- the gas-phase reaction TiMe4 → TiMe3 + Me: ωB97M-V//PBE0-D3(BJ) bond dissociation enthalpy (BDE) at 298 K 255.4 kJ/mol, Gibbs free energy change of the reaction at 298 K and 1 bar 207 kJ/mol, Gibbs free energy change of the reaction at 500 K and 1 bar 173 kJ/mol, Gibbs free energy change of the reaction at 700 K and 1 bar 139 kJ/mol
- gaseous WCl2Br3⁻, triplet, anion of: tribromodichlorotungsten: ωB97X-D3(BJ) W–Cl distance (center to ligand) 2.277 Å, center-to-ligand d_min(W–Br) 2.422 Å, maximum W–Br distance (central atom to ligand) 2.530 Å, smallest Br–W–Br valence angle 90 °, maximum Br-W-Br angle 179 °, smallest angle between W–Br and W–Cl bonds at the same W atom 90 °
- freestanding Hf0.5Zr0.5O2 membrane with (101) faces and 3 cation layers, derived from the tetragonal P42/nmc polymorph, indexed on a 3.6 × 3.6 × 5.2 Å cell, Hf and Zr in alternate planes, in-plane lattice relaxed, with areas as cut, bare: one-shot HSE06 on r2SCAN+rVV10 orbitals and geometries (remark: not checked against measurements; the film left that phase as it relaxed, and what it became depends on the search; the k-mesh can miss a band edge) mean ionization potential (IP) of the top and bottom surfaces 8.33 eV, average electron affinity (EA) of the top and bottom surfaces 2.73 eV, calculated band gap (counting any surface states) 5.60 eV
- reaction AlCpCl2* → AlCpCl* + Cl* on Al/Sc-terminated Al3Sc(111): rev-vdW-DF2 stretched Al-Cl bond length in the TS geometry (bond breaking) 3.08 Å, magnitude of the imaginary vibrational wavenumber at the saddle point, slab kept rigid 43 cm^-1, Bader charge on the adsorbate in the transition state (net) -1.20 e, zero-point energy correction to the forward activation energy -0.01 eV
- amorphous GaF3, reaction Ga* + 3 F* + 2 Hhfac(g) → Ga vacancy + GaF(hfac)2(g) + 2 HF(g) at a top Ga atom (originally bonded to 5 F), 1.39 nm² cell: r2SCAN+rVV10 (remark: this method missed its lab check on which materials etch; one site of one small amorphous model) overall energy of reaction per atom etched 2.03 eV
- SrTiO3 with the perovskite structure, (111) film at +0.5% biaxial strain, space group Cc, pseudocubic axes a ≤ b ≤ c, single domain at 0 K and fixed strain: r2SCAN+rVV10 with PBEsol's Born charges and ε∞ (remark: this method missed its lab check; a very soft mode makes the permittivity uncertain normal to the film; functionals disagree over twofold along one direction; functionals disagree on how polar it is; the cell is polar, so this may be a frozen ferroelectric's response; its symmetry isn't settled; omits the quantum motion that keeps real SrTiO3 non-polar) isotropic average of the static dielectric tensor 385, static dielectric constant εs normal to the film plane 321, εa(0) 299, εb(0) 428, static permittivity parallel to the c axis 428
- Zr2Al2O7 with an amorphous structure, reaction Al-O + HF → Al-F + H-O of one molecule with one Al-O bond, at one 1.84 Å bond picked for a low transition state, with the attacked Al bonded to 5 O, and the leaving O to 2 Al and 1 Zr at angles of 99° and 106° to the bond: rev-vdW-DF2 on r2SCAN+rVV10 geometries (remark: the same calculation in r2SCAN+rVV10 missed its lab check on reaction energies; a learned potential made the glass; other bonds change too; the search is unsure in glasses with a metal; the molecule falls apart with no barrier; the attacked bond doesn't fully break) E(product) − E(empty glass) − E(free molecule) -0.98 eV
- zinc-blende GaAs [F-43m], As on Ga's site next to C on As's site, charge -1, C3v symmetry, local vibrational mode: the highest of 2, 2-fold degenerate: RPBE at r2SCAN's lattice (remark: the cell may be too small) vibrational wavenumber in the harmonic approximation using a cell with 64 sites and a single k point 529 cm^-1
- Si0.5Ge0.5(100)-(2×1) with its dimer atoms each bearing one H, etch step (*Ge)2GeF2 + HF(g) → (*Ge)GeF3 + *GeH (HF breaking the Ge-Ge back bond; once the site has reacted with 1 HF), 1.22 nm² cell: transition-state theory on HSE06-D3(BJ)//r2SCAN+rVV10 (remark: r2SCAN+rVV10 missed its lab check on barriers; one random arrangement of the alloy) log10 of the rate per vacant site in s⁻¹ for barrier crossing from the gas phase, 1 Torr and 25 °C -23.0, log10 of the rate per vacant site in s⁻¹ for barrier crossing from the gas phase, 1 Torr and 250 °C -11.8, log10 of the rate per vacant site in s⁻¹ for barrier crossing from the gas phase, 1 Torr and 600 °C -5.7, common logarithm of the elementary-step rate constant in s⁻¹ at 25 °C, referenced to the adsorbed state -19.2, common logarithm of the elementary-step rate constant in s⁻¹ at 250 °C, referenced to the adsorbed state -5.6, common logarithm of the elementary-step rate constant in s⁻¹ at 600 °C, referenced to the adsorbed state 1.7
- the reaction CH3CH2CH2* → CH3CHCH2* + H* on Mo(110): optB88-vdW//rev-vdW-DF2 (remark: the same calculation in rev-vdW-DF2 missed its lab check) activation energy (Ea) relative to the adsorbed reactant state 0.29 eV
- TaRuP [Pnma], r2SCAN structure, axes b < a < c: PBEsol G/A (ballistic) across (111) 0.209 ×10¹⁵ S/m²
- bare RuAl(110), surface Ru atom (bonded to 6 Al and 4 Ru, and to Cl of the adsorbate; 0.1 Å above the adsorbate-free surface's top heavy atom; one of 2 alike) beside intact adsorbed SOCl2, coverage 1.00 per nm²: RPBE ΔSCF on r2SCAN+rVV10 geometries (remark: its lab check passed, but had no case like this; partly dissociated, with a bond stretched by over 18%; at best metastable, as a reacted form is lower) Ru 3d5/2 binding energy shift relative to the substrate peak 0.09 eV
- amorphous Si3N4 with 4.3 NH2 and 4.3 NH per nm², reaction [C4H10O3Si]H* + Hf(NMe2)4 → [C4H10O3Si]Hf(NMe2)3* + HNMe2 (Hf(NMe2)4 = tetrakis(dimethylamido)hafnium) at a full inhibitor layer of butyltrihydroxysilane (bound by Si(nBu)(OH)3 + NH2* → SiC4H11O3* + NH3; 3.4 per nm²), less one molecule per cell,, 1.16 nm² cell, gas at 10 Pa: transition-state theory on HSE06-D3(BJ)//r2SCAN+rVV10 (remark: not checked against measurements; an unconfirmed saddle; its edge-sharing tetrahedra may be unusually reactive; one patch of a glass that a learned potential made; the reference layer relaxed to a lower form; the separated products may be too high; the slab has a lower form; with estimated vibrations) common logarithm of the net per-site reaction rate in s⁻¹ at 150 °C, competition from other reactions ignored 4.1, common logarithm of the net per-site reaction rate in s⁻¹ at 250 °C, competition from other reactions ignored 3.9, common logarithm of the net per-site reaction rate in s⁻¹ at 350 °C, competition from other reactions ignored 2.8
- Cl_O in amorphous In-Ga-Zn-O (In:Ga:Zn = 3:2:1), at an O site originally bonded to Ga at 1.89 Å, Zn at 1.94 Å, In at 2.18 Å, In at 2.49 Å, Fermi level at the conduction band minimum, against ½Cl2 and ½O2: HISS (remark: a learned potential made the glass; not checked against measurements; one site in one model) E_f (q = +1) 2.32 eV, E_f (q = -1) 4.36 eV
- gas-phase dissociative electron attachment e⁻ + MnMe(CO)3 → Mn(CO)3 + CH3⁻: PBE0-D3(BJ)//ωB97X-D3(BJ) (remark: not checked against measurements; the double hybrid and the other functionals disagree; a ground state's spin is unsure) thermodynamic threshold (T = 0 K) 1.93 eV
- hydroxyl-terminated monoclinic HfO2(-111) with 2.3 terminal and 2.3 bridged OH per nm², band of the O-H stretch of OH bonded to two Hf (one mode per cell) at the reacting site before the step O-H* + O-HfCl3* → (O)2HfCl2* + HCl (earlier: HfCl4 binds at O-H and loses Cl as HCl), 1.3 nm² cell: rev-vdW-DF2 (remark: not checked against measurements) IIR per cell (E ⊥ surface) 1.1 km/mol
- gas-phase silylation Co(acac)2 + SiH4 → Co(SiH3)(acac) + Hacac, Hacac: acetylacetone (enol), acac: acetylacetonate: ωB97M-V//ωB97X-D3(BJ) Eckart κ(T) for the highest transition state at T = 100 °C 1, Eckart κ(T) for the highest transition state at T = 200 °C 1, Eckart κ(T) for the highest transition state at T = 300 °C 1, Eckart κ(T) for the highest transition state at T = 400 °C 1
- amorphous ternary oxide containing indium and zinc in a mole ratio of 1 to 1, In atom (bonded to 5 O at 2.04 to 2.33 Å), defect-free, quenched sample 2: r2SCAN with semicore states (remark: such values missed their lab check, which had only other elements; a learned potential made the glass; the sign means little, as η is near 1) ¹¹⁵In nuclear quadrupole coupling constant (C_Q) 310 MHz
- CaCu5-type YCu5 [P6/mmm]: TASK (remark: not checked against measurements) G/A (ballistic) across (0001) 0.980 ×10¹⁵ S/m², G/A (ballistic) across (10-10) 0.589 ×10¹⁵ S/m², G/A (ballistic) across (11-20) 0.620 ×10¹⁵ S/m², G/A (ballistic) across (10-11) 0.883 ×10¹⁵ S/m², mean ballistic G/A, averaged over all planes 0.775 ×10¹⁵ S/m²
- intermediate species in the vapor-phase ligand exchange of RuF5 with AlCl3 producing RuClF4 and AlCl2F, quartet, with both the old and the new bonds, off the path: PW6B95-D3(BJ)//ωB97X-D3(BJ) (remark: not checked against measurements; spin-contaminated) enthalpy relative to the separated reactants at 298 K -198.8 kJ/mol
- gas-phase reaction Bi(NMe2)3 + NH3 → Bi(NH2)(NMe2)2 + HNMe2: PBE0-D3(BJ) (remark: not checked against measurements; the barrier from the reactants' complex may be much higher) HTS − ΣH(separated reactants) at 298 K, one step 44.5 kJ/mol, ΔS_act at 298 K, 1 bar (one step, reactants at infinite separation) -151 J/(mol K)
- alpha-Al2O3 [R-3c], Ta on Al's site, in its lowest form at each charge: HSE06 (remark: the supercell may bias an open shell's anisotropy; not checked against measurements) ε(+1/0) − E_VBM at ΔV/V = -1.5% (hydrostatic) 5.561 eV, ε(+1/0) − E_VBM at ΔV/V = +1.5% (hydrostatic) 5.506 eV, ε(+1/0) − E_VBM at -2% biaxial (001) strain 5.529 eV, ε(+1/0) − E_VBM at +2% biaxial (001) strain 5.320 eV, ε(+1/0) − E_VBM for the lowest-energy orientation under [100] uniaxial stress at -1% strain 5.548 eV, ε(+1/0) − E_VBM for the lowest-energy orientation under [100] uniaxial stress at +1% strain 5.495 eV
- amorphous In-Ga oxide (In:Ga = 3:1), O atom (bonded to 2 In and 1 Ga; 3.67 Å from the defect) at interstitial H (charge +1; as a hydroxyl; nearest metals In at 2.5 Å, In at 2.7 Å, In at 2.7 Å, In at 2.9 Å and In at 3.0 Å): HSE06 on r2SCAN geometries (remark: such values missed their lab check; a learned potential made the glass; includes a lasting rearrangement of the glass) C_Q(¹⁷O) 5.66 MHz
- alpha-quartz SiO2 [P3221], B on Si's site next to B on Si's site, charge -1, spin 1/2, about C1 symmetry, nucleus: O with 1 B at 1.44 Å and 1 Si at 1.60 Å, 2.39 Å from the atom with the most spin: DD-PBE0 on HSE06 geometries Fermi contact hyperfine coupling a_iso of ¹⁷O -15.3 MHz, electron–nuclear dipolar coupling constant T for ¹⁷O (A∥ = A_iso + 2T) -4.48 MHz, CQ(¹⁷O) -6.68 MHz, spin density integrated over the atom's Voronoi cell 0.022 electrons